When the reaction MoHCp2* → MoH(Cp)* + (Cp)* on Mo(111) is calculated with r2SCAN+rVV10//rev-vdW-DF2 (remark: this method puts whole depositions too far uphill), the ΔE of reaction with adsorbates at infinite separation is -0.64 eV.